1. Ca3LaAu2 [Pmc2_1, #26]: r²SCAN luminous transmittance T_lum for a 10 nm thin film 40 %, spectral extent of optical hyperbolicity 0.00 eV, average interband contribution to Im(ε) in the 800–2500 nm range 40